DFT results

C21H14ClFO2 in P-1 | r²SCAN+rVV10 shifted to the HSE06 gap | principal refractive index at 589 nm (48° from b) 1.65 | n (λ = 589 nm, E at 34° to a) 1.87 | n at 589 nm along the indicatrix axis 41° from the crystallographic c axis 2.36